We ran DD-PBE0 on O vacancy in low-density a-InGaZnO4 (density 5.53 g/cm³) (S2 (168-atom structural model)) (remark: a learned potential made the glass; not checked against measurements) and found that its CTL (+2/0) depth from the CBM, most stable site at each charge is 0.33 eV.

We ran hybrid DFT (HSE06) on the F_O defect in a-In-Ga-Zn-O with a cation ratio of In:Ga:Zn = 3:2:1 (nearest neighbors of the original O atom: Ga (1.87 Å), Zn (2.04 Å), Zn (2.09 Å), In (2.10 Å)) (remark: a learned potential made the glass; not checked against measurements; one site in one model) and found that its E_c − ε(+/−) is -0.98 eV.

We ran HISS on F on O's site in amorphous In-Ga-Zn oxide (In:Ga:Zn = 2:3:1) (at an O site originally bonded to Ga at 1.88 Å, Ga at 2.02 Å, Zn at 2.12 Å, In at 2.22 Å) (remark: a learned potential made the glass; not checked against measurements; one site in one model) and found that its E_c − ε(+/−) is -0.59 eV.

When the N_O defect in a-In-Ga-Zn-O with a cation ratio of In:Ga:Zn = 2:1:2 (O site originally coordinated by two Ga at 1.82 and 1.85 Å and one Zn at 1.98 Å) is calculated with HISS (remark: a learned potential made the glass; not checked against measurements, and a related check on crystals missed; one site in one model), the E_c − ε(+/−) is 1.03 eV and the ε(+/−) − E_v is 2.11 eV.

We ran DD-PBE0 on self-localized holes in the peroxide configuration (q = +2) in an amorphous In-Ga-O network with 3 In to every 1 Ga (averaged over sites at the valence band maximum) (remark: a learned potential made the glass; not checked against measurements, and a related check on crystals missed) and found that its E_c − ε(2+/0) is 1.49 eV and its ε(2+/0) − E_v is 1.52 eV.

When N on O's site in amorphous In-Ga-Zn oxide (In:Ga:Zn = 4:2:3) (at an O site originally bonded to Ga at 1.82 Å, Zn at 1.97 Å, Zn at 2.02 Å, In at 2.26 Å) is calculated with DD-PBE0 (remark: a learned potential made the glass; not checked against measurements, and a related check on crystals missed; a single hole may be bound too weakly; one site in one model), the E_c − ε(+/0) is 1.18 eV, the E_c − ε(0/−) is 1.38 eV, the ε(+/0) − E_v is 1.82 eV and the ε(0/−) − E_v is 1.62 eV.

We ran DD-PBE0 on interstitial H in non-crystalline In-Ga oxide of metal ratio In:Ga = 1:2 (mean across samples) (remark: a learned potential made the glass; not checked against measurements) and found that its +1/-1 charge-state transition level measured downward from the CBM (each charge at its preferred site, non-hydride configurations excluded at -1) is -0.30 eV and its CTL (+1/-1) depth from the CBM, most stable site at each charge is -0.02 eV.

When interstitial oxygen in amorphous indium gallium zinc oxide (In:Ga:Zn = 1:4:1) (at a site where it rests at charge 0 as a peroxide ion, with O bonded to Ga at 1.84 Å, Zn at 2.04 Å, and O bonded to In at 2.22 Å, Ga at 2.28 Å) is calculated with DFT (r2SCAN) (remark: a learned potential made the glass; not checked against measurements, and a related check on crystals missed; a single hole may be bound too weakly; one site in one model; includes a lasting rearrangement of the glass; a lower form of another sort isn't counted; the holes would rather be in the valence band), the E_c − ε(−/2−) is 1.62 eV and the ε(−/2−) − E_v is -0.06 eV.